GaInPAs [P3m1], (11-20) surface, 8.3 Å thick by PBEsol -> electron affinity 4.0 eV
marcasite-type osmium diphosphide [Pnnm], (010) surface, 8.8 Å thick by HSE06 -> VBM depth below vacuum 5.7 eV
Ga3InP3As [P1], neutral gallium vacancy (site 3 of 3), supercell size: 32 atoms, reference: pure elements by LDA (remark: doubtful: it includes the strain energy of another functional's geometry) -> defect formation enthalpy ΔHf 4.2 eV
VHfTe4 [P2/m], nanosheet, 1-layer by PET-OMat-S (machine-learned potential) (remark: doubtful: it includes the strain energy of another functional's geometry) -> E_f -0.5 eV/atom
rock-salt lanthanum antimonide [Fm-3m], (110) surface, 9.1 Å thick by PBEsol -> E_surf 1.0 J m-2
NbSbO5 [Cmc21] by PBE (remark: doubtful) -> hole effective mass mh* harmonically averaged over directions 3.144 mₑ
lanthanum tantalate [P2/c] by PBE -> E_f -3.3 eV/atom
SnMg2SiO6 [R3] by r²SCAN+D3(BJ) -> computed largest energy gap near the Fermi level 4.464 eV, computed E_gap (HOMO-LUMO) 4.464 eV